{"formula": "Al₂Co₃Mo", "sg": "No. 123", "case": "In_{Al} defect, In doping level: 25%", "xc": "DFT (PBEsol)", "electronic density of states near the Fermi level (within about 0.4 eV) [states/eV per atom]": 0.671}
{"formula": "Ti5S4", "sg": "I4/m", "xc": "LAK", "electronic density of states near the Fermi level (within about 0.4 eV) [states/eV per atom]": 0.715}